compound; symmetry; theory; remark; maximum zone-center phonon frequency (no LO-TO splitting) [1/cm]
cubic MnNi₇; Fm3̄m; r2SCAN; without LO-TO splitting; 320
rhombohedral GeSbS₃; R3m; r2SCAN+rVV10; without LO-TO splitting; 322